| Crystal | Space group | System | Method | Remark | Result |
|---|---|---|---|---|---|
| N solute at the Σ19(116)[1-10] symmetric tilt GB in bcc Mo | - | 1.63 solute atoms per nm² | GGA-PBEsol | the same calculation in r2SCAN missed its lab check | energy change on moving the solute from its most stable bulk Mo site to the most stable segregation site (negative if bound) -2.12 eV |
| gaseous SBr | - | name: sulfur monobromide | B2GP-PLYP-D3(BJ)//ωB97X-D3(BJ) | not checked against measurements | vertical IP 9.37 eV; vertical first electron affinity 2.31 eV; adiabatic electron affinity (AEA) 2.45 eV; anion VDE 2.53 eV |
| amorphous mixed oxide of indium, gallium and zinc in the atomic proportions 1:3:2 | - | Zn atom (neighbours O at 1.91, 1.97, 2.00 and 2.31 Å; nearest metal Ga at 2.82 Å; 2.06 Å from the defect) at an O vacancy (charge +1; the missing O was bonded to 2 Ga and 1 Zn; nearest metals Ga at 1.8 Å, Ga at 1.8 Å, Zn at 2.1 Å, Ga at 2.9 Å and Zn at 3.5 Å) | LAK on r2SCAN geometries | not checked against measurements; a learned potential made the glass; the isotropic part lacks core polarization; this form is never the stable one in HSE06 | A$_{iso}$(⁶⁷Zn) -15.7 MHz; ⁶⁷Zn hyperfine tensor eigenvalue closest to zero -7.5 MHz; ⁶⁷Zn hyperfine principal value (intermediate in magnitude) -19.4 MHz; ⁶⁷Zn hyperfine tensor eigenvalue of greatest magnitude -20.2 MHz |
| amorphous SiO$_{2}$ film surface with an areal OH density of 4.1/nm² | - | reaction O-[C2H6ClSi]* + HfCl4 → O-HfCl3* + [C2H6ClSi]Cl at a full inhibitor layer of dichlorodimethylsilane (bound by SiMe2Cl2 + H* → SiC2H6Cl* + HCl; 2.8 per nm²), less one molecule per cell,, 1.45 nm² cell | r2SCAN+rVV10 | one patch of a glass that a learned potential made; the slab has a lower form | transition-state Bader charge of the reacting O atom -1.65 e; transition-state Bader charge of the reacting Si atom 2.94 e; transition-state Bader charge of the reacting Hf atom 2.45 e; transition-state Bader charge of the reacting Cl atom -0.68 e |
| nickel monosilicide | #62 | chlorine trapped by the nickel vacancy | PBEsol on rescaled r2SCAN geometries | not checked against measurements; the small cell strains the interstitial, raising its energy | log10 of the vacancy-to-host-atom ratio at which half of the chlorine is trapped at 100 °C -27.8; log10 of the vacancy-to-host-atom ratio at which half of the chlorine is trapped at 400 °C -15.6; log10 of the vacancy-to-host-atom ratio at which half of the chlorine is trapped at 800 °C -9.9 |
| Mg,O-codoped wurtzite GaN with 2.08% of the cation sites occupied by Mg and 2.08% of the anion sites by O | - | stress-free, one quasi-random Ga47MgN47O cell, single domain | GGA-PBEsol | not checked against measurements | elastic modulus C11 338 GPa; elastic modulus C12 127 GPa; elastic modulus C13 93 GPa; elastic modulus C33 372 GPa; elastic modulus C44 89 GPa |
| e + IrO$_{2}$F$_{2}$ → F + IrO$_{2}$F+ + 2e (dissociative ionization, gas phase) | - | - | r2SCAN-D4//ωB97X-D3(BJ) | not checked against measurements | thermodynamic threshold (T = 0 K) 13.07 eV |
| niobium arsenide | #109 | [1-10](112) slip, between atomic planes 1.89 Å apart | r²SCAN | not checked against measurements | unstable SFE with out-of-plane relaxation only 2472 mJ/m²; fraction of the full slip at which the generalized stacking fault energy peaks, relaxed only along the normal 0.5; maximum restoring stress, relaxation along the plane normal only 20.47 GPa |